| Formula | Space group | Case | experiment | Functional | Remark | Result |
|---|---|---|---|---|---|---|
| SnLi2GeS4 | No. 8 | -1.5% biaxial strain in the (100) plane, other dimensions held | - | SCAN+rVV10 | doubtful | hole eff. mass (directional harmonic avg.) 0.636 m_0 |
| CaS2 | No. 164 | - | - | HSE06+D3(BJ) | - | calculated energy gap 0.00 eV |
| ZnPb4S5 | No. 79 | on the lattice of Pb4CdS5 | - | LAK | - | average electron effective mass 0.36 m_0 |
| SiCl4 | No. 217 | - | - | PBEsol+D3(BJ) | - | average electron effective mass 4.25 m_0 |
| GaAgMg2Te3Se | No. 8 | Cm order with 50% unlike pairs | - | DFT (r2SCAN) | - | formation energy per atom -0.74 eV per atom |
| MnTlBr3 | No. 221 | - | - | EV93 | - | magnetic moment per atom 0.00 μB/atom |
| Mo2W2SeTe7 | No. 8 | +2% biaxial strain in the (100) plane, other dimensions held | - | r²SCAN+rVV10 | - | calculated smallest direct gap 0.810 eV |
| Hf5SSe9 | P3m1 | - | - | HLE17 | - | average electron effective mass 0.59 m_0 |
| Ni4Co | No. 87 | +3% shear strain between [110] and [001] | - | HISS | - | DOS within ~0.2 eV of E_F 0.252 states/eV per atom; DOS spin polarization near E_F -22.02 %; maximum local spin moment 2.229 μB |
| Co2WNb2Ti | No. 107 | -1.5% biaxial strain in the (001) plane | - | SevenNet-0 (machine-learned potential) | - | volume 15.0 Å³ per atom |
| SnBeNa2P2 | No. 156 | - | - | hybrid DFT (HSE06) | - | volume 21.3 Å³ per atom |
| AlB2-type VB2 | P6/mmm | - | formation enthalpy = -203.9 kJ/mol (hexagonal) | hybrid DFT (HSE06) | - | formation energy per atom -0.81 eV per atom |